Simulation summary

According to rSCAN, a Ca$_2$CdO$_3$(10-10) slab (P-3m1, trigonal) (11.7-Å-thick slab) has a calculated band gap of 1.16 eV.

According to HISS, a VRh$_2$Pt(100) slab (Ama2, orthorhombic) (8.6-Å-thick slab) has a calculated band gap of 0.00 eV.

At the HSE06 level, a Rb$_2$Cu$_2$HfTe$_4$(010) slab (C2/m, monoclinic) (8.3-Å-thick slab) shows a calculated band gap of 1.84 eV.

According to HSE06, a (10-10) film of VMoSi (about 12 Å thick (on the ordered crystal's own axes), with Hf for the outermost V) has a calculated band gap of 0.00 eV.

According to r²SCAN, a CoPtNi$_2$Si$_5$(11-20) slab (P3m1, trigonal) (3.7-Å-thick slab) has a calculated band gap of 0.00 eV.

According to SG4, the (001) surface of BaSrGe3 (Cmcm) (8.4 Å film) has a calculated band gap of 0.00 eV.

At the PBEsol level, CoCrP$_2$ (P2$_1$/m, monoclinic) shows a calculated band gap of 0.00 eV.

According to r²SCAN, Ta$_2$Nb$_2$N$_5$ (Cm, monoclinic) has a calculated band gap of 0.00 eV.

At the HSEsol level, an ultrathin sheet of VSnPtSe$_6$ (Cm, monoclinic) (1 monolayer) shows a calculated band gap of 0.87 eV.

At the r²SCAN level, a ZrNbCAs(11-20) slab (P-3m1, trigonal) (6.7-Å-thick slab) shows a calculated band gap of 0.00 eV.

At the PBEsol level, the (110) surface of Pb2HgF6 (Immm) (10.0 Å film) shows a calculated band gap of 2.87 eV.

At the HSE06 level, CoB (cobalt monoboride) (I4$_1$/amd, tetragonal) shows a calculated band gap of 0.00 eV. Experimentally, CoB (Pnma) has a band gap of 0 eV (a metal, no gap).

At the r²SCAN level, Fe2Pt3Ni4 (C2/m) shows a calculated band gap of 0.00 eV.

At the HSE06 level, a TaPd$_2$Cu(110) slab (P4/mmm, tetragonal) (10.0-Å-thick slab) shows a calculated band gap of 0.00 eV.

According to PBEsol, Ca$_2$Pb$_4$Te$_2$Se$_3$S (Pmmm, orthorhombic) has a calculated band gap of 0.70 eV.

At the HSE06 level, monoclinic Y₄AlCl₅(010) surface (C2/m) (7.5 Å thin film) shows a calculated band gap of 0.33 eV.